Computed values

optB88-vdW//rev-vdW-DF2 predicts that cyclo[CH2CH2CHCHCH] adsorbed on Mo(321) (remark: the same calculation in rev-vdW-DF2 missed its lab check) has a formation energy (against CH4(g) and H2(g)) of 3.15 eV. DFT (PBEsol) gives wurtzite Al0.75Sc0.25N doped with Zr (6.25% of cation sites), charge-compensated by cation vacancies (2.08% of cation sites) ((0001) monodomain film, in-plane biaxial strain 0%, a single quasi-random Al32Sc12Zr3N48 configuration) (remark: not checked against measurements) a piezoelectric constant e33 of 2.91 C/m², a piezoelectric constant e31 of -0.71 C/m², a piezoelectric constant e15 of -0.22 C/m² and a piezoelectric constant e31,f of a clamped film of -2.60 C/m². ωB97M-V//ωB97X-D3(BJ) predicts that the gas-phase dissociation MoCl2(PMe3)2⁻ → MoCl(PMe3)2 + Cl⁻ (remark: not checked against measurements; a ground state's spin is unsure) has a dissociation energy at 0 K of 1.69 eV. r2SCAN-D4//ωB97X-D3(BJ) predicts that the gas-phase dissociative electron attachment e⁻ + Mg(EtCp) → Mg + EtCp⁻ (remark: not checked against measurements) has a thermochemical threshold energy at 0 K of 0.43 eV.